Calculated properties

compound & space group & theory & formation energy from the elements [eV/atom] \\
\hline
MoRe$_3$S$_3$Se$_2$Te$_3$ & Cm, No. 8 & PBE+D3(BJ) & -0.29 \\